Simulation summary

We ran r²SCAN on a (001)-oriented slab of Co2CuAl (about 8 Å thick (on the ordered crystal's own axes), with In for the outermost Al) and found that its magnetic moment is 0.82 μB/atom.

When neutral antisite Ru on the Al sublattice (Ru_{Al}) in hexagonal YRu3AlSi in P-6m2 (36-atom cell) is calculated with GGA-PBE, the density of states within about 0.4 eV of the Fermi level is 0.933 states/eV per atom.